Computed values

wurtzite GaN (P63mc), interstitial Co, charge +2, spin 3/2, about C3v symmetry, nucleus: Ga with 4 N at 1.90 to 2.02 Å and 1 Co at 2.58 Å, 2.58 Å from the atom with the most spin, mean of 3 alike
functional: HSE06
remark: the isotropic part lacks core polarization
isotropic hyperfine parameter a(⁶⁹Ga): -5.43 MHz
axial hyperfine coupling constant b of ⁶⁹Ga (with A∥ = a + 2b): 0.68 MHz